GGA-PBEsol predicts that yttrium boride (Y2B) [R-3m] has an in-plane ρλ product of 8.752 10⁻¹⁶ Ω m² and a ρλ along the c-axis of 16.25 10⁻¹⁶ Ω m².
GFN1-xTB (tight binding) predicts that B2PN [P-4m2] has a calculated E_gap of 2.8 eV.
GGA-PBE predicts that vanadium molybdenum carbide (VMoC) [P3m1] has a mean density of states in a window of roughly ±0.2 eV centred on EF of 0.476 states/eV per atom and a Fermi velocity averaged over the Fermi surface of 4.696 10⁵ m/s.
GGA-PBEsol predicts that CsKH2 [P4/mmm] has a cell volume per atom of 27 A^3/atom.
B3LYP predicts that cubic BaF2 [Fm-3m] has a calculated minimum direct band gap of 9.210 eV. When it is measured, the smallest direct gap is 11.0 eV (fluorite, single crystal, Γ15-Γ1 interband transition, above exciton peak, reflection spectra).
GGA-PBEsol predicts that the Ti-Ru-Cu compound Ti2RuCu [P4/mmm] has a cell volume per atom of 14 A^3/atom.
GGA-PBEsol predicts that double perovskite Cs2AgAsBr6 has a G_VRH of 12.18 GPa, a Young's modulus (Voigt–Reuss–Hill average) of 32.16 GPa, an elastic stiffness coefficient c11 of 50.63 GPa, an elastic stiffness coefficient c12 of 19.31 GPa and an elastic stiffness coefficient c44 of 10.29 GPa.
GGA-PBE gives zirconium vanadium boride (ZrVB2) [P4/mmm] an E_f of -0.3 eV atom⁻¹.
GGA-PBEsol predicts that Ga3NAs2 [I-4m2] has a cell volume per atom of 18 A^3/atom.
DFT-LDA predicts that ScAl2N3 [I-4m2] has an E_f of -1.8 eV atom⁻¹.
PET-OMAD-S (machine-learned potential) predicts that palladium cadmium fluoride (PdCdF6) [R-3] has a B0 of 28 GPa.
PET-OMAD-S (machine-learned potential) gives the Li-Cu-Al compound LiCu2Al [Fm-3m] (in the LiAg2Al lattice) a G_VRH of 22.31 GPa, a Young's modulus (Voigt–Reuss–Hill average) of 54.86 GPa, an elastic stiffness coefficient c11 of 44.63 GPa, an elastic stiffness coefficient c12 of 28.37 GPa, an elastic stiffness coefficient c44 of 42.60 GPa and a ν (Hill average) of 0.229.
GGA-PBEsol gives BeHgS2 [P-4m2] (remark: doubtful) an ε∞ (isotropic average) of 7.741 and a long-wavelength refractive index n∞ averaged over polarisation directions of 2.782.
optB86b-vdW gives fcc Ir [Fm-3m] (-3% (001) biaxial strain) an in-plane ρλ product of 3.783 10⁻¹⁶ Ω m², a ρλ along the c-axis of 3.267 10⁻¹⁶ Ω m², a strain energy of 59.57 meV atom⁻¹ and an average in-plane stress (σxx + σyy)/2 (tensile > 0) of -23.12 GPa.
HSE06@PBE predicts that CaAl2Si2-type BaMg2As2 [P-3m1] has a calculated minimum direct band gap of 2.257 eV.
PET-OMAD-S (machine-learned potential) gives hafnium germanide (Hf3Ge) [Pm-3n] a cell volume per atom of 19 A^3/atom.
DFT-LDA gives B2 MgY [Pm-3m] a calculated E_gap of 0.0 eV.
DFT-LDA gives W3Ni [Pm-3m] a B0 of 308 GPa.
EAM (force field) gives the Ta-W-Mo compound TaWMo2 [Fm-3m] (remark: without LO-TO splitting) a top zone-centre optical mode of 241 cm⁻¹.
HSE06@PBE gives rhombohedral LaGaO3 [R-3c] a calculated E_gap of 5.3 eV. As measured, LaGaO3 (orthorhombic perovskite, Pnma) has a band gap of 4.4 eV.
GGA-PBEsol gives Ru2GeSi [P4/mmm] an E_f of -0.5 eV atom⁻¹.
rSCAN predicts that L11 AgSbTe2 has an E_f of -0.1 eV atom⁻¹. Experiment gives AgSbTe2 (Fm-3m) a formation enthalpy of -44.5 kJ/mol (298 K, EMF).
r²SCAN predicts that the In-Sn compound In5Sn [R32] has a mean density of states in a window of roughly ±0.2 eV centred on EF of 0.454 states/eV per atom, a Drude ħω_p (rms average over x, y and z) of 9.375 eV, a free-carrier plasma energy in the ab plane of 9.673 eV, an intraband plasma energy for polarisation parallel to the c axis of 8.751 eV, a bulk resistivity × MFP, directional mean of 7.925 10⁻¹⁶ Ω m² and an in-plane ρλ product of 7.666 10⁻¹⁶ Ω m².
GGA-PBEsol predicts that SrLa3 [Pm-3m] has a cell volume per atom of 37 A^3/atom.
GGA-PBEsol gives tantalum arsenide (TaAs) [P-62m] a calculated E_gap of 0.0 eV.
DFT-LDA gives Nb2AlC MAX phase [P63/mmc] (+1.2% uniaxial strain along [0001]) a mean density of states in a window of roughly ±0.2 eV centred on EF of 0.404 states/eV per atom.
DFT-LDA gives B3 AlP (+1.6% (110) biaxial strain) a cell volume per atom of 20 A^3/atom.
GGA-PBEsol predicts that ZnGeO3 [R-3c] (remark: doubtful) has an ε∞ (isotropic average) of 4.776 and a long-wavelength refractive index n∞ averaged over polarisation directions of 2.185.
GGA-PBE gives lutetium yttrium oxide (LuYO3) [P3m1] an orientationally averaged effective hole mass (harmonic average) of 0.894 m0.
PW91 predicts that scandium gallium aluminum nitride (ScGaAl2N4) [P-42m] (+3.6% (001) biaxial strain) (remark: without LO-TO splitting) has a top zone-centre optical mode of 673 cm⁻¹.
PBE+D3(BJ) gives magnesium lithium oxide (MgLi2O2) [P-3m1] an orientationally averaged effective hole mass (harmonic average) of 1.263 m0, a G_VRH of 93.07 GPa, a Young's modulus (Voigt–Reuss–Hill average) of 220.9 GPa, an elastic stiffness coefficient c11 of 247.9 GPa and an elastic stiffness coefficient c12 of 65.07 GPa.
GGA-PBEsol gives TaMo [P4/nmm] a ρ of 14.04 g/cc, a mean nearest-neighbour (NN) spacing of 2.746 Å, a cell parameter a of 3.184 Å, a lattice constant c of 6.461 Å and an average nearest-neighbor distance at the 8-coordinate Ta site of 2.797 Å.